| Crystal | Space group | System | Theory | Workfunction [eV] |
|---|---|---|---|---|
| tetragonal intermetallic Zr2Sn | I4/mcm | (1 0 1) surface plane, 10.9 Å thick layer | r2SCAN | 3.60 |